Simulation summary

Experiment gives TlCl (CsCl type, Pm-3m) an electronic permittivity of 5.1 (infrared reflectivity oscillator fit). At the DFT (r2SCAN) level, TlCl (Cmcm, orthorhombic) shows an electronic contribution to the dielectric constant from r2SCAN of 4.53.